Simulation summary

| Compound | Symmetry | System | Theory | Result |
|---|---|---|---|---|
| AsMnTi | P-62m | 120° magnetically ordered state | GGA-PBEsol | maximum local spin moment 1.292 μ_B |
| FeRhTlZr | F-43m | - | r²SCAN | B<sub>0</sub> 174 GPa |
| ordered W<sub>0.5</sub>Mo<sub>0.5</sub> | Cmm2 | - | GGA-PBEsol | N(E) within ~0.2 eV of E<sub>F</sub> 0.562 states/eV per atom |
| Co<sub>8</sub>W | I4/mmm | - | mTASK | magnetization M 1.61 Bohr magnetons per atom |
| NbHfSr$_{2}$O$_{6}$ | No. 123 | - | PBEsol+DMFT | largest persistent d-electron local moment in the paramagnet 0.370 μ_B; max. d-shell μ<sub>inst</sub> 1.495 μ_B; quasiparticle mass enhancement factor m*/m<sub>b</sub> 1.392 |
| Zr4HfSiN2 | P-6m2 | +1.2% biaxial strain in the (0001) plane | r2SCAN+SOC | N(E) within ~0.2 eV of E<sub>F</sub> 0.589 states/eV per atom; E<sub>strain</sub> 4.300 meV per atom; mean biaxial stress (tension positive) 3.356 GPa |
| CoGeMn<sub>2</sub> | F-43m | - | PET-OMat-S (machine-learned potential) | isotropic aggregate V<sub>P</sub> 6.390 km s⁻¹; aggregate shear-wave velocity V<sub>S</sub> 3.257 km s⁻¹; Debye temperature from elastic constants 477.9 K |
| AlHf<sub>2</sub> | Cmcm | - | MACE-MPA-0 (machine-learned potential) | B<sub>0</sub> 110 GPa |